Computed values

PdCo3Ni2 (space group P-6m2, No. 187), -1.5% biaxial strain in (11-20), no Poisson relaxation; r2SCAN+rVV10; density of states within about 0.2 eV of the Fermi level: 0.890 states/eV per atom; spin polarisation near the Fermi level: -68.91 %; largest spin moment on one atom: 2.005 μB; energy relative to the unstrained cell: 8.136 meV/atom; mean in-plane stress, positive in tension: -8.104 GPa
PtCaAs (space group P-6m2, No. 187), at the lattice parameters of LaPtAs; DFT (PBEsol); resistivity at 300 K: 30.5 μΩ cm